When a Ga atom (bonded to 4 O; 2.40 Å from the defect) at interstitial H (charge +1; as a hydroxyl; nearest metals Zn at 2.3 Å, Ga at 2.4 Å, In at 2.5 Å, In at 2.8 Å and Zn at 3.0 Å) in amorphous InGaZnO4 (cooled at 3 K/ps) is calculated with r2SCAN meta-GGA (remark: not checked against measurements; a learned potential made the glass; includes a lasting rearrangement of the glass; without the cell's charged background, about 0.2 eV higher per unit of positive charge; with the core hole its sign may differ), the initial-state Ga 1s binding-energy shift (relative to its element's mean in the defect-free film) is -0.08 eV and the initial-state Ga 1s binding-energy shift (relative to the same atom without the defect) is 0.07 eV.